DFT (PBEsol) run on TaW2 in Cmmm finished: density of states within about 0.2 eV of the Fermi energy = 0.424 states/eV per atom, direction-averaged Drude plasma frequency = 7.287 eV, direction-averaged resistivity scaling figure of merit (ρ0λ) = 8.661 10⁻¹⁶ Ω m²
r2SCAN meta-GGA run on zirconium titanium silicide (ZrTiSi) in #139 finished: density of states within about 0.2 eV of the Fermi energy = 0.904 states/eV per atom, direction-averaged Drude plasma frequency = 3.971 eV, unscreened plasma energy in the basal plane = 4.023 eV, ωp ∥ c = 3.865 eV, direction-averaged resistivity scaling figure of merit (ρ0λ) = 10.95 10⁻¹⁶ Ω m², ab-plane ρ × λ = 10.68 10⁻¹⁶ Ω m²
r2SCAN meta-GGA run on intermetallic MgCd3 in #221 finished: density of states within about 0.2 eV of the Fermi energy = 0.353 states/eV per atom, average Fermi velocity = 12.81 10⁵ m/s
HSE03 run on intermetallic HfTiNb8 in #65, +4.5% biaxial strain in the (010) plane, other dimensions held finished: density of states within about 0.2 eV of the Fermi energy = 1.308 states/eV per atom, strain energy per atom = 68.13 meV/atom, average in-plane normal stress (+ tensile, − compressive) = 12.22 GPa
HISS run on MgLu3O in Pm-3m finished: density of states within about 0.2 eV of the Fermi energy = 0.466 states/eV per atom
HSE06 hybrid DFT run on niobium telluride (NbTe) in #194 finished: density of states within about 0.2 eV of the Fermi energy = 0.566 states/eV per atom, average Fermi velocity = 5.490 10⁵ m/s
HSEsol run on palladium selenide (Pd3Se2) in #155, at 10 GPa finished: density of states within about 0.2 eV of the Fermi energy = 0.259 states/eV per atom
rSCAN run on magnesium silver boride (Mg2Ag6B) in #225 finished: density of states within about 0.2 eV of the Fermi energy = 0.238 states/eV per atom
MS-PBEl run on intermetallic IrCu2Al in #216 finished: density of states within about 0.2 eV of the Fermi energy = 0.346 states/eV per atom, average Fermi velocity = 7.274 10⁵ m/s
HSE06 hybrid DFT run on intermetallic Zr4RuCu in #65, +0.5% biaxial strain in the (100) plane finished: density of states within about 0.2 eV of the Fermi energy = 0.509 states/eV per atom, strain energy per atom = 0.612 meV/atom, average in-plane normal stress (+ tensile, − compressive) = 1.049 GPa
r2SCAN meta-GGA run on RhPd3 in I4/mmm, on the lattice of RhCu3 finished: density of states within about 0.2 eV of the Fermi energy = 1.507 states/eV per atom, average Fermi velocity = 3.229 10⁵ m/s, direction-averaged resistivity scaling figure of merit (ρ0λ) = 4.612 10⁻¹⁶ Ω m², ab-plane ρ × λ = 4.284 10⁻¹⁶ Ω m², ρ0 × λ (∥ c) = 5.448 10⁻¹⁶ Ω m²
DFT-LDA run on intermetallic ZrAgAl in #187 finished: density of states within about 0.2 eV of the Fermi energy = 0.712 states/eV per atom, average Fermi velocity = 3.534 10⁵ m/s
HSE06 hybrid DFT run on yttrium indium gallium selenide (Y4In3GaSe2) in #6, +2.4% uniaxial strain along [010] finished: density of states within about 0.2 eV of the Fermi energy = 0.193 states/eV per atom, strain energy per atom = 4.358 meV/atom, axial stress under uniaxial loading (tensile positive) = 2.408 GPa
AM05+SOC run on PtRuCuAl in P42/mmc finished: density of states within about 0.2 eV of the Fermi energy = 1.002 states/eV per atom, largest local magnetic moment (spin contribution) = 0.168 μ_B, largest single-atom μ_orb (magnitude) = 0.022 μ_B
WC run on intermetallic Hf3Zn2In in #123, +0.5% uniaxial strain along [001] finished: density of states within about 0.2 eV of the Fermi energy = 0.754 states/eV per atom
r2SCAN meta-GGA run on strontium calcium indium carbide (Sr2CaInC) in #123 finished: density of states within about 0.2 eV of the Fermi energy = 1.694 states/eV per atom, direction-averaged Drude plasma frequency = 2.648 eV, unscreened plasma energy in the basal plane = 2.615 eV, ωp ∥ c = 2.712 eV, direction-averaged resistivity scaling figure of merit (ρ0λ) = 19.15 10⁻¹⁶ Ω m², ab-plane ρ × λ = 19.49 10⁻¹⁶ Ω m²
MS-B86bl run on intermetallic BaCa2LaIr in #123 finished: density of states within about 0.2 eV of the Fermi energy = 0.781 states/eV per atom
WC run on intermetallic SrMgAgSn2 in #119 finished: density of states within about 0.2 eV of the Fermi energy = 0.219 states/eV per atom
HSE06 hybrid DFT run on barium scandium zirconium oxide (Ba2ScZrO6) in #12, on the lattice of Ba2YZrO6 finished: density of states within about 0.2 eV of the Fermi energy = 0.514 states/eV per atom
r2SCAN+SOC run on intermetallic PtAg3 in #221 (remark: doubtful) finished: density of states within about 0.2 eV of the Fermi energy = 0.279 states/eV per atom
HSE06 hybrid DFT run on hafnium zirconium silicide (HfZrSi) in #129, on the lattice of HfTiSi finished: density of states within about 0.2 eV of the Fermi energy = 0.383 states/eV per atom
r2SCAN meta-GGA run on intermetallic MgPd2Zn in #123 finished: density of states within about 0.2 eV of the Fermi energy = 0.240 states/eV per atom, average Fermi velocity = 10.07 10⁵ m/s, direction-averaged Drude plasma frequency = 6.951 eV, unscreened plasma energy in the basal plane = 6.152 eV, ωp ∥ c = 8.320 eV, direction-averaged resistivity scaling figure of merit (ρ0λ) = 11.79 10⁻¹⁶ Ω m²
WC run on RhPt2Zn in Cmmm finished: density of states within about 0.2 eV of the Fermi energy = 0.773 states/eV per atom, average Fermi velocity = 5.098 10⁵ m/s
LAK run on magnesium lanthanum oxide (MgLa3O) in #221 (remark: doubtful) finished: density of states within about 0.2 eV of the Fermi energy = 0.698 states/eV per atom